HSE predicts that a (0 2 3)-oriented GeNTe surface (C2/m) (outermost layer N, subsurface half a layer of Te and N, from the bulk band edges) has a valence band maximum below the vacuum level of 4.38 eV.

r²SCAN gives a (0 0 1)-oriented Ag5Hg4P8Cl5 surface (C2/m) (outermost layer half a layer of Ag, subsurface 2 Cl, from the bulk band edges) a valence band maximum below the vacuum level of 6.29 eV.